Simulation summary

HSE06 ΔSCF on r2SCAN geometries run on melt-quenched amorphous InGaZnO4 (quench rate 3 K/ps), O atom (neighbours Ga at 1.81 Å (which has 4 O), Zn at 1.93 Å (4 O), Ga at 1.95 Å (4 O); 2.59 Å from the defect) at interstitial H (charge -1; as H on metal; nearest metals Ga at 1.6 Å, Zn at 2.0 Å, Zn at 2.4 Å, Ga at 3.1 Å and Zn at 3.1 Å) (remark: not checked against measurements; a learned potential made the glass; usually not the lowest form at this charge; without the cell's charged background, about 0.2 eV higher per unit of positive charge) finished: ΔEB(O 1s) with respect to the pristine-film O average = -0.31 eV